Computed values

When a neutral vacancy on the oxygen sublattice (V_O) (site 2 of 4) in TiHf2SiO8 (Cmm2, #35) (24-atom host supercell, chemical potentials taken from the elemental phases) is calculated with DFT (PBEsol), the E_form is 6.04 eV.
We ran DFT (PBEsol) on MoHfSi (Pnma, #62) and found that its D(E) averaged from about 0.4 eV below to about 0.4 eV above E_F is 0.451 states/eV per atom.
When a (100)-oriented surface of Al5InAs6 (C2, #5) (t_film = 12.2 Å) is calculated with r2SCAN meta-GGA, the ionisation energy is 5.57 eV.
We ran WC on a (110)-oriented surface of In5Y4Sr (P4/mmm, #123) (t_film = 8.0 Å) and found that its work function Φ is 3.24 eV.
We ran SCAN+rVV10 on Ga5CdIn2Se6S2 (R3m, #160) (closely spaced impurity pair) (remark: doubtful: it includes the strain energy of another functional's geometry) and found that its defect–defect interaction energy (negative if attractive) is -0.548 eV.
When a calcium substitutional on barium (Ca_Ba) in BiAgBa (P6_3/mmc, #194) (1 in every 8 substituted) is calculated with GAM, the substitution energy is 0.73 eV.
When a (101)-oriented surface of AlCu2Sc3 (P4/mmm, #123) (t_film = 6.1 Å) is calculated with PET-OMat-S (machine-learned potential), the surface energy per unit area is 1.40 J/m^2.
We ran r2SCAN meta-GGA on a boron substitutional on aluminum (B_Al) (site 6 of 8) in Al8AsSb7 (P3m1, #156) (1 in every 32 substituted) and found that its calculated largest gap near E_F is 0.491 eV and its calculated HOMO-LUMO gap is 0.491 eV.
When Ni6AuPd5Co2 (C2, #5) is calculated with HSE06 hybrid DFT (remark: doubtful: it includes the strain energy of another functional's geometry), the E_form is -0.18 eV atom⁻¹.
When a (010)-oriented surface of AuK5Cl4 (C2/m, #12) (t_film = 6.7 Å) is calculated with HISS+SOC, the ionisation energy is 5.00 eV.
We ran DFT (PBEsol) on neutral antisite silicon on the nickel sublattice (Si_Ni) in NiTiSi4 (C2/m, #12) (36-atom host supercell, chemical potentials taken from the elemental phases) and found that its E_form is 3.23 eV.
When Ca2RhAgN (P4/mmm) is calculated with optB86b-vdW, the D(E) averaged from about 0.4 eV below to about 0.4 eV above E_F is 0.388 states/eV per atom.